Calculated properties

r2SCAN+rVV10 run on Y6BiAs2Se3 (C2/m) finished: DOS(EF) (with SOC) = 0.34 per eV per atom
r²SCAN run on Sr2RhAu3In4 (P-4m2) finished: DOS(EF) (with SOC) = 0.48 per eV per atom
r²SCAN run on ZrNiPtAl (F-43m) finished: DOS(EF) (with SOC) = 0.67 per eV per atom, E_coh with spin-orbit coupling = 5.56 eV per atom
r²SCAN run on NiPtZn2 (Fm-3m) finished: DOS(EF) (with SOC) = 0.39 per eV per atom, E_coh with spin-orbit coupling = 3.57 eV per atom